Simulation summary

Formula  Space group  Case  Method  Remark  Result  experimental value
rocksalt InSe  -  -  PBEsol  -  formation energy from the elements -0.44 eV/atom  InSe (phase not stated): formation enthalpy = -28.2 kcal/mol (298 K, combustion calorimetry)
Y4C2SeS  R3m, rhombohedral  1 + 1 superlattice  SCAN  doubtful  hole effective mass (harmonic mean over directions) 0.653 m_e  -
V4C2SnGe  P-6m2, hexagonal  1 + 1 superlattice  PET-MAD-S 1.6 (machine-learned potential)  -  bulk modulus B 147 GPa  -
BaS3  Aea2, orthorhombic  -  LDA  doubtful: it includes the strain energy of another functional's geometry  formation energy from the elements -1.20 eV/atom  -
ordered Sc0.5In0.5N  Pmm2, orthorhombic  3 + 3 superlattice  r2SCAN  -  hole effective mass (harmonic mean over directions) 0.599 m_e; modulus of rigidity (Hill average) 50.13 GPa; modulus of elasticity (Hill average) 134.7 GPa; Hill-averaged Poisson ratio 0.344; polycrystalline longitudinal sound velocity 6.382 km/s; transverse elastic wave velocity in the polycrystal 3.114 km/s  -
ordered LuSb0.5As0.5  R-3m, rhombohedral  -  AM05  -  calculated bandgap energy 0.00 eV  -
BaMgPH  P3m1  -  PET-OMat-S (machine-learned potential)  -  bulk modulus B 39 GPa  -
ZnSbP  R3m  -  HSE06  -  N(E) within ~0.4 eV of EF 0.264 states/eV per atom  -